Computed values

With r²SCAN, we obtain for W2Co3Ni3 [R32] (+0.75% biaxial strain in the (0001) plane) a lattice parameter a of 6.750 Å, a cell parameter along the c axis of 7.135 Å, a D_calc of 12.75 g/cm³, a mean NN distance of 2.357 Å, a minimum first-shell distance around Co of 2.305 Å and a maximum first-shell bond length around cobalt of 2.546 Å.
With r²SCAN, we obtain for V₂W₂Mo₃ [C2/m] (-2.25% biaxial strain parallel to (001)) a lattice parameter a of 9.122 Å, a unit-cell parameter b of 4.311 Å, a cell parameter along the c axis of 5.263 Å, a D_calc of 12.22 g/cm³, a mean NN distance of 2.618 Å and a minimum first-shell distance around W of 2.615 Å.